Compound  Space group  System  Functional  Remark  Result
Mo(110), with half a layer of O in threefold hollows (2×1)  -  surface Mo atom (bonded to O and 10 Mo, and to Cl of the adsorbate; 1.1 Å below the adsorbate-free surface's top heavy atom; one of 2 alike) beside reacted SiMe3Cl (split into C3H9Si (on O) and Cl (on Mo)), coverage 0.89 per nm²  r²SCAN on r²SCAN+rVV10 geometries  other products may be lower  net Bader charge of the molybdenum atom in the ground state 0.46 e; final-state Bader charge of Mo, including the core-hole charge 0.02 e; difference between the highest and lowest initial-state Mo 3d5/2 shifts of like atoms 0.08 eV
PO_ads → O_ads + P_ads on IrAl(110), Al/Ir-terminated  -  -  optB88-vdW//rev-vdW-DF2  the same calculation in rev-vdW-DF2 missed its lab check  intrinsic activation energy of the surface step, from the adsorbed reactant 0.60 eV
the aqueous half-reaction [Ru(NH3)(H2O)5]³⁺ + e⁻ ⇌ [Ru(NH3)(H2O)5]²⁺  -  -  ωB97M-V/SMD//B3LYP-D4 with no outer waters and a literature proton hydration energy  this method missed its lab check; the method's mean absolute error on like measurements is 0.49 V  standard redox potential (vs. SHE) 0.99 V
amorphous InGaZnO4 cooled from the melt at 270 K/ps  -  O atom (bonded to 1 In, 1 Ga and 1 Zn; 2.67 Å from the defect) at an O vacancy (charge +2; the missing O was bonded to 2 In and 2 Zn; nearest metals In at 2.2 Å, In at 2.4 Å, Zn at 2.7 Å, Zn at 2.9 Å and Zn at 3.1 Å)  r2SCAN  such values missed their lab check; a learned potential made the glass  ¹⁷O QCC (C_Q) 5.97 MHz; electric field gradient asymmetry parameter 0.46
gas-phase dissociative ionization e⁻ + ZnMe(NC4H8) → ZnMe⁺ + NC4H8 + 2 e⁻  -  ligand: pyrrolidino  r²SCAN-D4//ωB97X-D3(BJ)  not checked against measurements  thermochemical reaction threshold ΔE(0 K) 10.14 eV
gas-phase reaction Hf(MeCp)H3 → Hf(MeCp)H2 + H  -  -  PBE0-D3(BJ)  -  Hf-H bond length to the leaving ligand in the reactant 1.852 angstrom; cumulative Wiberg-Mayer bond order of the leaving ligand to the remaining fragment 0.83; relaxed force constant (1/compliance constant) of the scissile bond 161 N/m; Bader charge of the leaving ligand in the reactant -0.58 e; unrelaxed electronic dissociation energy 344 kJ mol⁻¹
hexagonal GaN (gallium(III) nitride)  P6_3mc  hexagonal wurtzite, shear plane (0001), shear direction [2-1-10], cell otherwise free to deform  RPBE  not checked against measurements  engineering shear strain γm corresponding to the stress maximum 31.5 %
the gas-phase ion-pair formation e⁻ + HMe-amd → CH3NCCH3⁺ + NHMe⁻ + e⁻  -  parent molecule: N,N'-dimethylacetamidine  r²SCAN-D4//ωB97X-D3(BJ)  not checked against measurements  thermochemical reaction threshold ΔE(0 K) 9.11 eV
amorphous oxide with a metal composition of In:Ga:Zn = 1:3:6  -  In atom (neighbours O at 2.07, 2.10, 2.21, 2.21 and 2.21 Å; nearest metal Ga at 3.01 Å; 4.43 Å from the defect) at an O vacancy (charge +1; the missing O was bonded to 1 Ga and 3 Zn; nearest metals Zn at 1.7 Å, Zn at 1.7 Å, Zn at 2.5 Å, Ga at 2.8 Å and Zn at 3.1 Å)  r2SCAN  a learned potential made the glass; this form is never the stable one in HSE06  Ns↑ − Ns↓ in the atom's PAW sphere 0.001 electrons; p-orbital spin population in the atom's PAW sphere -0.001 electrons; atomic d spin population ρd within the PAW radius 0.000 electrons
cubic GaAs (gallium(III) arsenide)  F-43m  constant hydrostatic P = −2 GPa, tension ∥ [100], other σij relaxed, σ and ε referenced to the state under P alone  r2SCAN  -  minimum eigenvalue of the acoustic tensor at 27.5% tensile strain 6.5 GPa
reaction in which OH⁻ cleaves the Nb–N bond of NbO(OH)2-NHNbO(OH)2, a model fragment of an oxidised niobium nitride surface, in an aqueous medium  -  3 more waters included explicitly, 1 mol dm⁻³ etchant, proceeds by hydrolysis  r²SCAN-D4/SMD//B3LYP-D4  this method missed its lab check; the metal has fewer neighbors than in many solids, so may react far more easily than its film; the metal may hold too few waters; ωB97M-V's barriers on metals are below measured ones; forms with a further bridge, which can be much lower, were left out  activation free energy at 25 °C (largest rise from the reactants or any earlier minimum) 48.8 kJ mol⁻¹; per-bond log10 TST rate (rate in s⁻¹) for 1 M etchant at T = 25 °C 4.2
H-loss channel forming Zn(SH)⁻ in DEA to gaseous ZnH(SH)  -  -  B2GP-PLYP-D3(BJ)//ωB97X-D3(BJ)  not checked against measurements  thermochemical reaction threshold ΔE(0 K) 1.52 eV
ferroelectric LN  R3c  Nb-site Ru  DD-RSH-CAM  less sure for a partly filled d or f shell; a charge may not be stable  charge-state transition level (2+/+) referenced to the VBM 1.91 eV; charge-state transition level (2+/+) under the CBM 4.39 eV; charge-state transition level (+/0) referenced to the VBM 2.06 eV; charge-state transition level (+/0) under the CBM 4.24 eV
bare m-HfO2(-111) surface  -  recoil ejection of O from the surface, kick 25° from the outward normal at a random open azimuth to the O atom, which has 2 O-Hf bonds to the surface and is outermost, 1.31 nm² cell at 0 K, one trajectory after a recoil of 11.14 eV  r²SCAN molecular dynamics  -  potential energy change at 5.62 fs 2.33 eV; potential energy change at 11.32 fs 5.39 eV; potential energy change at 20.02 fs 7.67 eV; potential energy change at 28.97 fs 8.41 eV; potential energy change at 40.68 fs 8.92 eV; potential energy change at 53.57 fs 9.20 eV
cubic RuTi  Pm-3m  Ru-site Al, rich limits from the elemental reference phases or the onset of spontaneous vacancy formation, neglecting secondary compound phases  optB86b-vdW on r²SCAN geometries  not checked against measurements  Al impurity formation energy in the Ru-rich limit, referenced to bulk Al 0.98 eV; Al impurity formation energy in the Ti-rich limit, referenced to bulk Al -0.55 eV
[Cu(H2NSO3)(H2O)3] dissolved in water  -  roughly tetrahedral, singlet, ligand bound by 1 amide N; ligand, in any protonation state: sulfamate  B3LYP-D4/C-PCM with 12 explicit outer waters  -  mean bond length from Cu to the ligand's amide N 2.025 Å; mean copper–oxygen distance for inner-sphere water ligands 2.202 angstrom; no. of H-bonds donated to outer H₂O 7; total number of HBs accepted from the outer solvating waters 7
N_O in amorphous Ga-Zn oxide (Ga:Zn = 1:5)  -  averaged over sites, Fermi level at EC, chemical potentials from ½N2 and ½O2  HSE06  a learned potential made the glass; not checked against measurements, and a related check on crystals missed  defect formation energy E^f[X^q] for q = +1 5.83 eV; defect formation energy E^f[X^q] for q = -1 3.64 eV
a-La2O3/a-SiO2 stack  -  O atom (bonded to 3 La at 2.28 to 2.31 Å; 5.7 Å into the amorphous La2O3 from the interface) in a stack  PBEsol ΔSCF on HSE06 geometries  atoms' shifts narrowly missed their lab check; one small model of the interface  O 1s binding energy shift relative to the average inside the amorphous La2O3 -0.32 eV; initial-state contribution to the O 1s core-level shift relative to the mean line inside the amorphous La2O3 -0.40 eV; total minus initial-state O 1s core-level shift (both relative to the mean line inside the amorphous La2O3) 0.08 eV
amorphous InGaO_x with In/Ga = 1/1 (atomic ratio)  -  -  HSE06  a learned potential made the glass; not checked against measurements  mean effective mass of electrons 0.257 mₑ
tetragonal CaGaN  P4/nmm  crystal structure from r2SCAN  r2SCAN  -  areal ballistic conductance for transport normal to the (001) plane 0.131 ×10¹⁵ S/m²; areal ballistic conductance for transport normal to the (100) plane 0.351 ×10¹⁵ S/m²; areal ballistic conductance for transport normal to the (110) plane 0.363 ×10¹⁵ S/m²; areal ballistic conductance for transport normal to the (101) plane 0.320 ×10¹⁵ S/m²; areal ballistic conductance for transport normal to the (111) plane 0.347 ×10¹⁵ S/m²
bare W(110) slab  -  MoCl5 adsorbed on a full inhibitor layer of hexanethiol (bound by HexSH → C6H13S* + ½ H2; 6.1 per nm²), less one molecule per cell,, supercell area of 1.48 nm²  r²SCAN+rVV10  it binds more strongly between the inhibitors; the adsorbed precursor is ionized, so this holds only at about one per cell; the reference layer relaxed to a lower form  smallest separation between an Cl atom of the molecule and an H atom of an inhibitor 2.78 angstrom; height of the precursor's Mo relative to the undisturbed layer's topmost non-H atom 1.3 angstrom; Bader charge of the adsorbate -0.66 e
α-aluminium oxide  -  Al-site Li, -2 charge state, 1 × 10²⁰ defects per cm³, excluding scattering by free carriers, isotropic average  PBEsol (partly with r²SCAN force constants) + T-matrix and Boltzmann transport  the same calculation in r2SCAN missed its lab check on dopants that give free carriers; the defect's scattering is probably a little low  lattice contribution to thermal conductivity at 300 K including boundary scattering with Lb = 20 nm 11.3 W m-1 K-1; lattice contribution to thermal conductivity at 300 K including boundary scattering with Lb = 100 nm 18.6 W m-1 K-1; lattice contribution to thermal conductivity at 300 K including boundary scattering with Lb = 1000 nm 27.6 W m-1 K-1
interstitial H in amorphous Ga-Zn oxide (Ga:Zn = 5:1)  -  174-atom sample no. 4  r2SCAN  a learned potential made the glass; not checked against measurements; the RPA puts such levels lower in energy  level depth EC − ε(+1/-1) with each charge at its own most stable site (charge -1 limited to the hydride form) -0.53 eV; thermodynamic (+1/-1) level measured downwards from the conduction band minimum, with the site optimized separately for each charge state -0.51 eV
alpha-quartz silicon dioxide  -  H interstitial defect, lowest-energy configuration for each charge state  HSE06  not checked against measurements  relaxation volume for q = -1, EF at the VBM 19.4 Å^3; V_rel (q = -1, EF = CBM) 2.6 Å^3; change in formation energy per unit tensile biaxial strain in the (001) plane for charge state -1 with the Fermi level at the valence band maximum -68 meV/%; minimum ∂E_form/∂ε over orientations, uniaxial tension along [100] with lateral relaxation, charge state -1, Fermi level at Ev -70 meV/%; strain coefficient of the formation energy (tension positive) for uniaxial loading along [100] with free lateral relaxation, most positive over orientations, charge -1, Fermi level at EV -7 meV/%
the gas-phase oxidative addition MoI4 + HCl → MoHClI4  -  -  ωB97M-V//ωB97X-D3(BJ)  this method missed its lab check on transition metals' reaction enthalpies  heat of reaction ΔH at 298 K 123.5 kJ mol⁻¹; Gibbs free energy of reaction at 100 °C and 1 bar 173.5 kJ mol⁻¹; Gibbs free energy of reaction at 200 °C and 1 bar 186.7 kJ mol⁻¹; Gibbs free energy of reaction at 300 °C and 1 bar 199.7 kJ mol⁻¹; Gibbs free energy of reaction at 400 °C and 1 bar 212.5 kJ mol⁻¹
gas-phase dissociative ionization e⁻ + SbCl2(NMe2) → SbCl2 + NMe2⁺ + 2 e⁻  -  -  ωB97M-V//ωB97X-D3(BJ)  not checked against measurements; a ground state's spin is unsure; the ion is taken intact, though it has a lower isomer  thermochemical reaction threshold ΔE(0 K) 11.19 eV
O vacancy near the interface of SiO2 deposited on the polar faces of GaN  -  1.8 Å into the amorphous SiO2 from interface 2, the N face, (000-1), of GaN against SiO2, at a site bonded to 1 Ga + 1 Si  HSE06  one site in one model; the defect moves or rebonds away from this site  net spin polarization N↑ − N↓ in charge state +1 1 μB; minimum Si-Ga distance across the vacancy (q = +1) 2.93 angstrom; Hirshfeld spin moment of the Ga atom carrying the most spin, charge state +1 0.38 μB
gaseous W(NH2O)(OH)Cl2  -  -  r²SCAN-D4//ωB97X-D3(BJ)  the singlet is spin-contaminated, so the true gap may be twice this; strong spin-orbit coupling is left out  energy of the singlet state with respect to the triplet state 33.8 kJ mol⁻¹
wurtzite ZnO  P63mc  300 K, relaxation-time approximation  HSE06 (partly with r²SCAN force constants) + Boltzmann transport (3- and 4-phonon and isotope scattering)  -  MFP below which phonons contribute 10% of the lattice thermal conductivity 17 nm; MFP below which phonons contribute 50% of the lattice thermal conductivity 170 nm; MFP below which phonons contribute 90% of the lattice thermal conductivity 2400 nm
wurtzite beryllia  -  Be-site B, charge state -1, off-center B, free-carrier scattering neglected, defect concentration 1×10²⁰ cm⁻³, directionally averaged  HSE06 (partly with r²SCAN force constants) + T-matrix and Boltzmann transport  the same calculation in r2SCAN missed its lab check on dopants that give free carriers; the defect's scattering is probably a little low  LTC at 300 K with the defect modelled solely by changes in interatomic force constants 145 W m-1 K-1
pristine RuAl (110) facet  -  surface Ru atom (bonded to 6 Al and 4 Ru, and to 2 C and Co of the adsorbate; 0.3 Å above the adsorbate-free surface's top heavy atom; one of 2 alike) beside intact adsorbed CoCp2, adsorption density 1.00 nm⁻²  RPBE ΔSCF on r²SCAN+rVV10 geometries  its lab check passed, but had no case like this; partly dissociated, with a bond stretched by over 18%; its calibration, in a metal, may not carry over; at best metastable, as a reacted form is lower  Ru 3d5/2 binding energy (referenced to the Fermi level, calibrated to one measured line) 279.14 eV
substrate-free SnO2 film (tetragonal rutile, P42/mnm) with (101) orientation and 10 layers of cations  -  no adsorbates  r²SCAN+rVV10  not checked against measurements  ⟨q_Bader⟩ of cations in cation layer 1 (surface layer = 1, average of both faces) 2.47 e; ⟨q_Bader⟩ of cations in cation layer 2 (surface layer = 1, average of both faces) 2.59 e; ⟨q_Bader⟩ of cations in cation layer 3 (surface layer = 1, average of both faces) 2.60 e; ⟨q_Bader⟩ of cations in cation layer 4 (surface layer = 1, average of both faces) 2.60 e; ⟨q_Bader⟩ of cations in cation layer 5 (surface layer = 1, average of both faces) 2.60 e